Computed values

With DFT-PBEsol, we obtain for the (010) ordered Mg0.25Zn0.75O surface [No. 8] (8.1 Å film) a mean nearest-neighbour (NN) spacing of 1.916 Å, a distance between the top and bottom atomic planes of the slab of 6.520 Å and a minimum distance between any two atoms of 1.854 Å. With DFT-PBEsol, we obtain for the (100) surface of WMo [Cmmm] (9.4 Å film) a mean nearest-neighbour (NN) spacing of 2.641 Å, a distance between the top and bottom atomic planes of the slab of 7.573 Å and a minimum distance between any two atoms of 2.604 Å. Calculations on the (11-20) ordered Mg0.25Cd0.25Zn0.5O surface [No. 156] (8.3 Å film) with DFT-PBEsol yield a mean nearest-neighbour (NN) spacing of 1.953 Å, a distance between the top and bottom atomic planes of the slab of 7.298 Å and a minimum distance between any two atoms of 1.851 Å. Calculations on a 2D slab of WSSe [No. 44] (2 layers) with PBE+D3(BJ) yield a mean nearest-neighbour (NN) spacing of 2.449 Å, a thickness between the outermost atoms of 9.723 Å and an average layer-to-layer distance of 6.282 Å. With DFT (LDA), we obtain for the (100) β-tin surface (17.3 Å film) a mean nearest-neighbour (NN) spacing of 2.946 Å, a distance between the top and bottom atomic planes of the slab of 14.52 Å and a minimum distance between any two atoms of 2.946 Å. With DFT-PBEsol, we obtain for the (100) surface of Ga3As2Sb [I-4m2] (8.2 Å film) a mean nearest-neighbour (NN) spacing of 2.487 Å, a distance between the top and bottom atomic planes of the slab of 6.807 Å and a minimum distance between any two atoms of 2.435 Å. Calculations on a (100) film of RuO2 (about 11 Å thick, with S for the outermost O) with DFT-PBEsol yield a mean nearest-neighbour (NN) spacing of 1.961 Å, a thickness between the outermost atoms of 12.24 Å and a nearest-neighbour distance from a substitution site to the rest of the slab of 2.255 Å. Calculations on the (11-20) MnFePt surface [No. 156] (5.1 Å film) with DFT (LDA) (remark: doubtful) yield a mean nearest-neighbour (NN) spacing of 2.282 Å, a distance between the top and bottom atomic planes of the slab of 4.005 Å and a minimum distance between any two atoms of 2.176 Å. With DFT-PBEsol, we obtain for the (010) ordered Ta0.5Nb0.5As0.5P0.5 surface [No. 44] (10.2 Å film) a mean nearest-neighbour (NN) spacing of 2.511 Å, a distance between the top and bottom atomic planes of the slab of 8.812 Å and a minimum distance between any two atoms of 2.458 Å. With DFT-PBEsol, we obtain for the (110) surface of bcc Fe [Im-3m] (9.9 Å film) a mean nearest-neighbour (NN) spacing of 2.419 Å, a distance between the top and bottom atomic planes of the slab of 7.894 Å and a minimum distance between any two atoms of 2.418 Å. With DFT-PBE, we obtain for the (100) surface of Pb3S2Se [Imm2] (6.5 Å film) a mean nearest-neighbour (NN) spacing of 2.964 Å, a distance between the top and bottom atomic planes of the slab of 4.287 Å and a minimum distance between any two atoms of 2.922 Å. Calculations on the (100) TaNiSi2 surface [No. 31] (8.2 Å film) with DFT-PBE yield a mean nearest-neighbour (NN) spacing of 2.399 Å, a distance between the top and bottom atomic planes of the slab of 6.465 Å and a minimum distance between any two atoms of 2.303 Å. Calculations on the (010) ZrPtSi2 surface [No. 31] (11.6 Å film) with DFT-PBE yield a mean nearest-neighbour (NN) spacing of 2.522 Å, a distance between the top and bottom atomic planes of the slab of 10.48 Å and a minimum distance between any two atoms of 2.384 Å. With DFT-PBE, we obtain for the (11-20) copper gallium telluride surface [No. 166] (6.1 Å film) a mean nearest-neighbour (NN) spacing of 2.671 Å, a distance between the top and bottom atomic planes of the slab of 4.367 Å and a minimum distance between any two atoms of 2.608 Å. Calculations on the (11-20) magnesium germanium nitride surface [No. 160] (9.6 Å film) with DFT-PBEsol yield a mean nearest-neighbour (NN) spacing of 1.857 Å, a distance between the top and bottom atomic planes of the slab of 8.546 Å and a minimum distance between any two atoms of 1.728 Å. With DFT-PBEsol, we obtain for the (010) Ti2CrN3 surface [No. 71] (8.3 Å film) a mean nearest-neighbour (NN) spacing of 2.022 Å, a distance between the top and bottom atomic planes of the slab of 6.471 Å and a minimum distance between any two atoms of 1.957 Å. Calculations on the (001) surface of NiB [Cmcm] (7.4 Å film) with DFT-PBEsol yield a mean nearest-neighbour (NN) spacing of 1.926 Å, a distance between the top and bottom atomic planes of the slab of 5.843 Å and a minimum distance between any two atoms of 1.785 Å. With DFT-PBEsol, we obtain for the (100) TaWO4 surface [No. 65] (14.0 Å film) a mean nearest-neighbour (NN) spacing of 1.973 Å, a distance between the top and bottom atomic planes of the slab of 13.58 Å and a minimum distance between any two atoms of 1.863 Å. Calculations on the (001) ZrSi2-type hafnium digermanide surface (3.8 Å film) with DFT-PBEsol yield a mean nearest-neighbour (NN) spacing of 2.621 Å, a distance between the top and bottom atomic planes of the slab of 2.320 Å and a minimum distance between any two atoms of 2.535 Å. Calculations on the (110) surface plane of sphalerite (zinc sulphide) (13.3 Å film) with DFT-PBEsol yield a mean nearest-neighbour (NN) spacing of 2.288 Å, a distance between the top and bottom atomic planes of the slab of 11.66 Å and a minimum distance between any two atoms of 2.246 Å. Calculations on the (10-11) corundum-type indium(III) sulfide surface (11.0 Å film) with DFT-PBE yield a mean nearest-neighbour (NN) spacing of 2.549 Å, a distance between the top and bottom atomic planes of the slab of 9.601 Å and a minimum distance between any two atoms of 2.529 Å. With PBE+D3(BJ), we obtain for a 2D slab of ordered Zr0.5Ti0.5Se2 [No. 10] (4 layers) a mean nearest-neighbour (NN) spacing of 2.585 Å, a thickness between the outermost atoms of 21.11 Å and an average layer-to-layer distance of 5.964 Å. Calculations on a 2D slab of HfSnSe2Te2 [No. 6] (1 layer) with PBE+D3(BJ) yield a mean nearest-neighbour (NN) spacing of 2.745 Å, a thickness between the outermost atoms of 3.437 Å, a length of lattice vector a of 3.828 Å and a cell length b of 6.933 Å. With DFT-PBE, we obtain for the (001) Ni3Sn2Sb2 surface [No. 12] (15.6 Å film) a mean nearest-neighbour (NN) spacing of 2.594 Å, a distance between the top and bottom atomic planes of the slab of 13.69 Å and a minimum distance between any two atoms of 2.475 Å.